Simulation summary

According to DFT (PBEsol), the Sc-Ta-V compound ScTa2V (No. 25) (remark: doubtful: it includes the strain energy of another functional's geometry) has a ΔHf of 0.28 eV/atom. According to RPBE, CoPd3Ge2 (Amm2) (remark: doubtful: it includes the strain energy of another functional's geometry) has a ΔHf of -0.06 eV/atom. At the DFT (PBEsol) level, AuCu3-type Sn3La shows a ΔHf of -0.65 eV/atom. When Sn3La (Pm-3m) is measured, the formation enthalpy is -253.6 kJ/mol. According to DFT (PBE), the cesium lanthanum nickel arsenide CsLaNi4As4 (No. 12) has a ΔHf of -0.47 eV/atom.